Formula & Space group & Case & Method & Remark & Result \\
\hline
CH$_3$NC(CH$_3$)NCH$_2$O* + O* -> CH$_3$NC(CH$_3$)NCHO* + OH* on Cu (111) & - & - & harmonic transition-state theory on RPBE//rev-vdW-DF2 & - & log10(k$_f$/s⁻¹) at 200 °C, per site at unit coverages 5.2; log10(k$_f$/s⁻¹) at 300 °C, per site at unit coverages 6.5; log10(k$_f$/s⁻¹) at 400 °C, per site at unit coverages 7.5; log10(k$_{rev}$/s⁻¹) at 300 °C, per site at unit coverages -3.6 \\
elementary step NH$_3$* → NH$_2$* + H* on C$_2$H$_5$-covered Ru(10-15) with 5.9 preadsorbed C$_2$H$_5$ per nm² & - & periodic surface cell of 1.35 square nanometres & optB88-vdW//rev-vdW-DF2 & the same calculation in rev-vdW-DF2 missed its lab check on clean surfaces' barriers; the layer has a lower arrangement that the search missed; the layer rearranges into a higher form than its reference, and a lower one may exist; the search may have missed a lower arrangement of the layer; any barrier to entering the layer is left out & E$_{TS}$ − E(gas-phase reactant) 0.20 eV \\
polar dissociation of an isolated TeH(SH) molecule to Te(SH)⁺ and H⁻ by electron impact & - & - & B2GP-PLYP-D3(BJ)//ωB97X-D3(BJ) & not checked against measurements; a ground state's spin is unsure & thermodynamic threshold energy at 0 K 10.43 eV \\
the gas-phase dissociative electron attachment e⁻ + C7F8 → C6F5 + CF3⁻ & - & parent molecule: octafluorotoluene & B2GP-PLYP-D3(BJ)//ωB97X-D3(BJ) & not checked against measurements & thermodynamic threshold energy at 0 K 2.92 eV \\
orthorhombic Al$_2$BaGe$_2$ & Pnma, No. 62 & r²SCAN geometry, b < a < c setting & HSE06 + Boltzmann transport with a constant relaxation time & the same calculation in r2SCAN missed its lab check on Hall coefficients for a constant mean free path; its Fermi surface is small, so slight doping could change this greatly; the mean Hall coefficient's sign depends on the scattering that is assumed; so anisotropic that a polycrystal's value can lie far from the mean & ordinary R$_H$ (B ∥ a, B → 0, 295 K) -7.99 ×10⁻¹⁰ m³/C; 295 K ordinary Hall coeff. (low field, B along b, − for electrons, + for holes) -114 ×10⁻¹⁰ m³/C; ordinary weak-field Hall coefficient at 295 K with the field along the c axis (negative for electron-like carriers) -445 ×10⁻¹⁰ m³/C; ordinary ⟨R$_H$⟩ (295 K, B → 0, orientation average) -189 ×10⁻¹⁰ m³/C \\
AlH(CH$_3$)I* dissociation to AlH(CH$_3$)* + I* on the (110) face of the γ phase of TiAl, Al-terminated & - & - & harmonic transition-state theory on optB88-vdW//rev-vdW-DF2 & the same calculation in rev-vdW-DF2 missed its lab check on barriers & log10(k$_f$/s⁻¹) at 200 °C 11.8; log10(k$_f$/s⁻¹) at 300 °C 11.9; log10(k$_f$/s⁻¹) at 400 °C 11.9; log10(k$_{rev}$/s⁻¹) at 300 °C, per site at unit coverages 12.0; log₁₀ of the surface reaction probability per collision from the gas phase at 300 °C 0.0 \\
amorphous In-Ga-Zn-O (In:Ga:Zn = 2:1:1) & - & O atom (bonded to 2 In and 2 Zn at 2.00 to 2.44 Å), no defects, quench #6 & HSE06 on r2SCAN geometries & such values missed their lab check; a learned potential made the glass & ¹⁷O quadrupole coupling C_Q (eQV_zz/h) 3.52 MHz \\
amorphous MoO$_3$ surface bearing 4.1 OH groups per square nanometer, a model of the native oxide on Mo metal & - & reaction H2 → H* + H*, surface cell area 1.46 nm², p = 10 Pa & transition-state theory on rev-vdW-DF2//r2SCAN+rVV10 & r2SCAN+rVV10 missed its lab check on barriers; one patch of a glass that a learned potential made; with estimated vibrations & log10(k/s⁻¹) from the adsorbed state at 250 °C -4.3 \\
amorphous HfO$_2$ surface bearing 6.7 OH groups per nm² & - & reaction O-H* + Ru(chd)(CO)3 → O-Ru(CO)3(chd·H)* (Ru(chd)(CO)3 = tricarbonyl(1,3-cyclohexadiene)ruthenium), 1.19 nm² periodic slab model & optB88-vdW//r2SCAN+rVV10 & not checked against measurements; includes a surface proton's move; one patch of a glass that a learned potential made & reaction energy from the separated reactants to the adsorbed products 0.46 eV \\
single Mo atom adsorbed on W(110) at a biaxial strain of −3% & - & - & r2SCAN+rVV10 & - & distance to the closest W atom at the energetically most favorable site 2.44 Å; adatom height at the lowest-energy site, relative to the outermost atom of the clean surface 1.89 Å; net atomic charge from Bader analysis at the most stable site -0.05 e; magnitude of the adatom's Hirshfeld magnetic moment (spin only) at the lowest-energy site 0.00 μB \\
interstitial H near the interface of pseudomorphic Si0.75Ge0.25 on Si(001) & - & 4.1 Å into the Si0.75Ge0.25 from interface 1, bonded to 1 Ge + 1 Si at charge +1, bonded to 1 Si at charge -1 & HSE06 & one site in one model; shallow levels aren't counted & stable charge state at the VBM of Si$_{0.75}$Ge$_{0.25}$ 1 e; stable charge state at the CBM of Si$_{0.75}$Ge$_{0.25}$ -1 e \\
Si(001)-(2×1):H surface with SB steps of the rebonded type, bare only at the reaction site & - & reaction GeH4(g) → GeH3* + H* (dissociative adsorption; GeH3 goes to the Ge atom and H to the Si atom) at two neighbouring rebonded atoms at a step's foot (bare Si and bare Ge), 4.73 nm² simulation cell & r2SCAN+rVV10 & - & d(Ge–Ge) at the TS (bond formed) 3.27 Å; transition-state interatomic distance of the H–Si bond made in the reaction 1.74 Å; TS bond length of the Ge–H bond that is cleaved 1.70 Å; lower bound on the imaginary mode frequency at the first-order saddle point 62 1/cm \\